Task: estimate the rev-vdW-DF2 result for RuO4 adsorbed on the Ru(0001) surface precovered with 5.9 × 10^14 CH3/cm² (surface cell area 1.02 nm²) (remark: this method missed its lab check on clean surfaces; an adsorbed state may be short-lived; it may split as it lands; a ligand has nearly left the adsorbed molecule).
Answer: ΔE_ads relative to the clean surface (positive = weaker adsorption) 0.91 eV